formula; system; theory; remark; result
beta-Si3N4 (0001) surface, 6.0 NH2/nm² + 6.0 NH/nm²; reaction N-H* + Si2H6 → N-SiH3* + SiH4 (first ligand exchange), A = 1.50 nm² per surface cell; RPBE//r2SCAN+rVV10; r2SCAN+rVV10 missed its lab check on barriers; "activation energy from the adsorbed state 1.29 eV; ΔETS with reactants at infinite separation as reference 1.74 eV; backward barrier from the adsorbed products 1.78 eV; effective energy barrier including the desorption step (largest climb from any state to any later state) 1.74 eV"
slab model of the orthorhombic Pca21 ZrO2 (011) surface (free-standing, 8 cation layers); polar axis: c, adsorbed H2O: 5 per face, cell area: 38 Å²; PBEsol on r2SCAN+rVV10 geometries; not checked against measurements; E(parent bulk) − E(monoclinic P21/c bulk) 52.3 meV per cation